Crystal; Symmetry; Method; Remark; Formation energy [eV per atom]
rhombohedral GaZn2Ge; R3m, rhombohedral; PET-OMat-S (machine-learned potential); -; 0.14
orthorhombic Rb2SiP2; Ibam, orthorhombic; GGA-PBEsol; -; -0.49
cubic Sc2RuPd; Fm-3m, cubic; vdW-DF; doubtful: it includes the strain energy of another functional's geometry; -0.81
Ti4Pt; R-3m; r²SCAN+SOC; -; -0.49
orthorhombic Ba4PBr5; Immm, orthorhombic; r²SCAN+D3(BJ)-ATM+SOC; doubtful: it includes the strain energy of another functional's geometry; -2.37
monoclinic Cu2SbAsS8; C2, monoclinic; r²SCAN+D3(BJ)-ATM+SOC; -; -0.07
tetragonal Pt2Ni4Al3Ge3; I4/mmm, tetragonal; r²SCAN+rVV10; -; -0.38
Sr2MgWO6; P-1; r²SCAN; -; -3.02